NbSn2SSe5 (space group P3m1) was studied in DFT (LDA), where its density of states within about 0.2 eV of the Fermi energy equals 0.300 states/eV per atom.

Within DFT-PBEsol, Ti6InGaN2 (space group P4/mmm) (remark: doubtful: the average over energy may be far from the value at the Fermi level itself, and can even change the other way) is found to have a density of states within about 0.2 eV of the Fermi energy of 0.964 states/eV per atom.

Within WC, Hg2ZnSb2 (space group P3m1) is found to have a density of states within about 0.2 eV of the Fermi energy of 0.419 states/eV per atom.

Within vdW-DF-C09, Zr2Si (space group I4/mcm) (+2.4% uniaxial strain along [110]) is found to have a density of states within about 0.2 eV of the Fermi energy of 0.518 states/eV per atom.

Heusler TiPd2Al (space group Fm-3m) was studied in hybrid DFT (HSE06), where its density of states within about 0.2 eV of the Fermi energy equals 0.659 states/eV per atom and its average band velocity magnitude at EF equals 3.963 10⁵ m/s.

Ba2IrPtIn4 (space group Amm2) (+1% uniaxial strain along [010]) was studied in vdW-DF-C09 (remark: doubtful), where its density of states within about 0.2 eV of the Fermi energy equals 0.419 states/eV per atom.

Within DFT-PBEsol, Y2Mn3CoPb4 (space group P-4m2) (remark: not the ground state; doubtful: two programs disagree under PBEsol) is found to have a density of states within about 0.2 eV of the Fermi energy of 0.884 states/eV per atom and a spin polarization near the Fermi level of 15.05 %.

Pb2CuReO6 (space group Fm-3m) was studied in DFT-PBEsol, where its density of states within about 0.2 eV of the Fermi energy equals 0.514 states/eV per atom, its spin polarization near the Fermi level equals -32.82 % and its maximum atom-resolved spin moment equals 0.276 μ_B.

Within SCAN, Ti4AgAl5 (space group P4/mmm) (+2.4% uniaxial strain along [001]) is found to have a density of states within about 0.2 eV of the Fermi energy of 0.644 states/eV per atom.

PtNi3Si2 (space group P-6m2) (at 4.5 GPa) was studied in hybrid DFT (HSE06), where its density of states within about 0.2 eV of the Fermi energy equals 0.330 states/eV per atom.

Within vdW-DF, ordered PdGe0.5Si0.5 (space group P2_1) (on the lattice of Ni2GeSi) (remark: doubtful: it relaxed to a cell whose proportions differ from the given one's by over 8%) is found to have a density of states within about 0.2 eV of the Fermi energy of 0.304 states/eV per atom.

Within DFT-PBEsol, PbCuO2 (space group Cmmm) is found to have a density of states within about 0.2 eV of the Fermi energy of 0.374 states/eV per atom.

W6NiGa (space group Pm-3) (+1.2% biaxial strain in the (110) plane) was studied in DFT-PBEsol, where its density of states within about 0.2 eV of the Fermi energy equals 0.573 states/eV per atom, its strain-induced change in total energy equals 6.190 meV per atom and its average in-plane stress (tensile positive) equals 5.614 GPa.

TaMnNi5Rh (space group Pmmm) (+1.6% uniaxial strain along [010]) was studied in MS1, where its density of states within about 0.2 eV of the Fermi energy equals 0.589 states/eV per atom, its spin polarization near the Fermi level equals -36.52 %, its maximum atom-resolved spin moment equals 3.825 μ_B, its strain-induced change in total energy equals 2.438 meV per atom and its uniaxial stress σ (positive in tension) equals 3.693 GPa.

Al2Co5Ni (space group I4/mmm) was studied in DFT (r2SCAN), where its density of states within about 0.2 eV of the Fermi energy equals 0.485 states/eV per atom, its spin polarization near the Fermi level equals -53.82 %, its maximum atom-resolved spin moment equals 1.593 μ_B and its orbital moment of the most magnetic element equals 0.063 μ_B.

Within vdW-DF2, MnRu2PtNi4 (space group P4/mmm) (on the lattice of MnCo2PtNi4) is found to have a density of states within about 0.2 eV of the Fermi energy of 1.341 states/eV per atom, a spin polarization near the Fermi level of 13.11 % and a maximum atom-resolved spin moment of 2.245 μ_B.

1T-Nb2CS2 (space group P-3m1) (+0.75% shear strain between [1-100] and [0001]) was studied in r2SCAN+D3(BJ), where its density of states within about 0.2 eV of the Fermi energy equals 0.288 states/eV per atom, its strain-induced change in total energy equals 0.068 meV per atom and its tangential stress equals 0.160 GPa.

Within OFR2, CrPt6Tl (space group P4/mmm) is found to have a density of states within about 0.2 eV of the Fermi energy of 1.050 states/eV per atom, a spin polarization near the Fermi level of 40.06 % and a maximum atom-resolved spin moment of 2.708 μ_B.

Within hybrid DFT (HSE06), B20 CrGe (space group P213) (+0.75% uniaxial strain along [111]) is found to have a density of states within about 0.2 eV of the Fermi energy of 0.376 states/eV per atom, a spin polarization near the Fermi level of -6.81 %, a maximum atom-resolved spin moment of 3.668 μ_B, a strain-induced change in total energy of -3.731 meV per atom and a uniaxial stress σ (positive in tension) of -1.518 GPa.

T′-La2CuO4 (space group I4/mmm) (+0.8% biaxial strain in the (100) plane) was studied in DFT (r2SCAN), where its density of states within about 0.2 eV of the Fermi energy equals 0.108 states/eV per atom, its strain-induced change in total energy equals 1.005 meV per atom and its average in-plane stress (tensile positive) equals 1.616 GPa.

Y4Ir3Au (space group P4/mmm) (at 1.5 GPa) was studied in rSCAN (remark: doubtful), where its density of states within about 0.2 eV of the Fermi energy equals 0.390 states/eV per atom.

Within DFT (r2SCAN), BiTiF6 (space group R-3) (+0.75% uniaxial strain along [0001]) is found to have a density of states within about 0.2 eV of the Fermi energy of 0.654 states/eV per atom, a spin polarization near the Fermi level of 100 %, a maximum atom-resolved spin moment of 0.899 μ_B, a strain-induced change in total energy of 0.187 meV per atom and a uniaxial stress σ (positive in tension) of 0.246 GPa.

Within DFT-PBEsol, CsRb3Mn2Sb4 (space group Amm2) (remark: doubtful) is found to have a density of states within about 0.2 eV of the Fermi energy of 0.555 states/eV per atom.

ScPTe (space group P4/nmm) was studied in hybrid DFT (HSE06), where its density of states within about 0.2 eV of the Fermi energy equals 0.314 states/eV per atom.

NiCu5 (space group Cmmm) (at 2.5 GPa) was studied in hybrid DFT (HSE06), where its density of states within about 0.2 eV of the Fermi energy equals 0.239 states/eV per atom.

Within DFT-PBEsol, ordered CdSe0.6Te0.4 (space group R-3m) is found to have a density of states within about 0.2 eV of the Fermi energy of 0.269 states/eV per atom.

Within r2SCAN+rVV10, K2Sc2O2TeS (space group Pmm2) (on the lattice of K2Ga2O2TeS) is found to have a density of states within about 0.2 eV of the Fermi energy of 0.222 states/eV per atom.

TiCo2NiSi5 (space group P3m1) (-0.8% uniaxial strain along [11-20]) was studied in DFT (r2SCAN), where its density of states within about 0.2 eV of the Fermi energy equals 0.393 states/eV per atom, its strain-induced change in total energy equals 0.518 meV per atom and its uniaxial stress σ (positive in tension) equals -1.632 GPa.

Within DFT (LDA), RbLaAs (space group Imm2) (on the lattice of KLaAs) is found to have a density of states within about 0.2 eV of the Fermi energy of 0.674 states/eV per atom.

Within DFT (r2SCAN), β-diplatinum silicide is found to have a density of states within about 0.2 eV of the Fermi energy of 0.199 states/eV per atom.

Within DFT-PBEsol, FeCo3Pd3 (space group R3m) is found to have a density of states within about 0.2 eV of the Fermi energy of 1.156 states/eV per atom, a spin polarization near the Fermi level of -73.89 % and a maximum atom-resolved spin moment of 2.691 μ_B.

MgLaNi2P2 (space group P-3m1) was studied in hybrid DFT (HSE06), where its density of states within about 0.2 eV of the Fermi energy equals 0.337 states/eV per atom.